compound & symmetry & case & theory & result \\
\hline
diamond-cubic Ge & Fd-3m & interstitial Fe, at the measured lattice, charge +1, spin 3/2, about C3v symmetry & HSE06 hybrid DFT & total iron spin population 2.87 electrons; total germanium spin population 0.13 electrons \\
wurtzite GaN & P63mc & Fe on Ga's site next to In on Ga's site, charge 0, spin 5/2, about Cs symmetry & HSE06 hybrid DFT & total iron spin population 4.13 electrons; total gallium spin population 0.10 electrons; total indium spin population 0.01 electrons; total nitrogen spin population 0.76 electrons \\